DFT results

formula; space group; case; method; remark; result
Hf3S3Se2Te; P3m1; Bi substituting for Te, 1 in 4; HSE06+D3(BJ); -; ΔE_sub 1.55 eV
monoclinic KInP; C2/m, #12; -; GGA-PBEsol; -; "theoretical widest DOS gap near the Fermi level EF 0.665 eV; theoretical E_LUMO − E_HOMO 0.665 eV"
Co3Pd; Pm-3m; (111) surface, 8.3 Å film; GGA-PBEsol; -; "electronic density of states near the Fermi level (within about 0.2 eV) 0.993 states/eV per atom; electron spin polarization in an energy window around EF -71.54 %; highest spin magnetic moment among all atomic sites 1.801 Bohr magnetons"
orthorhombic Hf3AlC; Cmcm, #63; -; HSE12s; -; electronic density of states near the Fermi level (within about 0.4 eV) 0.424 states/eV per atom
tetragonal magnesium indium selenide (MgIn2Se4); I-4, #82; substitutional Ge impurity at the In site (Ge_In) (site 1 of 2), 1 in 10; r²SCAN; -; "cell parameter a 5.877 Å; c-axis lattice parameter 11.66 Å; mean dopant–neighbour distance over the 4 closest atoms 2.546 Å; per-atom volume change ΔV/V0 -0.364 %"
orthorhombic SiSn; Fmmm, #69; (001) surface plane, 16.4 Å film, hydrogen-capped; rev-vdW-DF2; doubtful: it includes the strain energy of another functional's geometry; excess energy per unit surface area vs. the bulk and free H2 molecules 0.882 J/m^2
tetragonal HfTi5N6; P4/mmm, #123; neutral Ti-on-Hf antisite (Ti_Hf), 48-atom cell, from the pure elements; r²SCAN; doubtful; E_f -0.28 eV
HfZrCSi; -; (110)-oriented slab, about 12 Å thick (on the ordered crystal's own axes), with Al for the outermost Si; GGA-PBEsol; -; theoretical energy band gap 0.00 eV
Sc2RuGeSi; C2/m; (010) surface, 8.1 Å film; HISS; -; electronic density of states near the Fermi level (within about 0.2 eV) 0.598 states/eV per atom
Ti5C3Si2 MAX phase; -; -; r²SCAN; -; "cell parameter a 3.065 Å; c-axis lattice parameter 45.67 Å"
tetragonal SrCo2N2; I4/mcm, #140; (101) surface plane, 12.1 Å film; PBEsol+U; doubtful: it includes the strain energy of another functional's geometry; γ_surf 1.25 J/m^2
orthorhombic chromium monoboride (CrB); Cmcm, #63; (100) surface plane, 7.2 Å film; GGA-PBEsol; -; "avg. NN distance rNN 1.934 Å; film thickness (nucleus to nucleus) 5.762 Å; minimum interatomic distance 1.724 Å"
Ag4Cl2IBr; I-4; -; GFN1-xTB (tight binding); -; compression modulus 39 GPa
alpha-gallium oxide; -; (0001) surface plane, 4.5 Å film; r²SCAN; -; γ_surf 1.34 J/m^2
trigonal Ir3Si2; P-3m1, #164; -; r²SCAN; -; formation energy -0.68 eV atom⁻¹
monoclinic Sc2CuGe2; C2/m, #12; -; MACE-MPA-0 (machine-learned potential); -; compression modulus 90 GPa
hexagonal Cr2MoVN4; P-6m2, #187; (11-20) surface plane, 5.5 Å film; GGA-PBEsol; -; γ_surf 2.75 J/m^2
triclinic ScAu3O6; P-1, #2; -; r²SCAN; -; "cell parameter a 4.366 Å; lattice parameter b 5.727 Å; c-axis lattice parameter 5.833 Å"
hexagonal MoSi2C3; P6_3mc, #186; neutral Si-on-Mo antisite (Si_Mo), 48-atom cell; v2-sregTM; -; electronic density of states near the Fermi level (within about 0.4 eV) 0.303 states/eV per atom
tetragonal PtNiCu2; I4/mmm, #139; substitutional Mn impurity at the Ni site (Mn_Ni), 1 in 8; r2SCAN+rVV10; doubtful: it includes the strain energy of another functional's geometry; ΔE_sub -1.27 eV
monoclinic TaNb5S8; Pm, #6; -; DFT-LDA; doubtful: it includes the strain energy of another functional's geometry; enthalpy of mixing ΔH_mix from the P63/m end members Nb3S4 and Ta3S4 -2.179 meV/atom
orthorhombic SrLaAuSTe2; Cmcm, #63; neutral La-on-Au antisite (La_Au), 36-atom cell, from the pure elements; PET-OMat-S+D3(BJ) (machine-learned potential); -; E_f -0.42 eV
hexagonal V2W; P6_3/mmc, #194; neutral vacancy on the vanadium sublattice (v_V) (site 1 of 2), 36-atom cell; r²SCAN; -; electronic density of states near the Fermi level (within about 0.4 eV) 0.696 states/eV per atom
CaRhSb2; R3m; -; PBEsol+DMFT; -; "largest long-lived d-shell local moment in the paramagnetic state 0.024 Bohr magnetons; highest instantaneous on-site magnetic moment of the d electrons 1.114 Bohr magnetons; mass enhancement factor 1.025"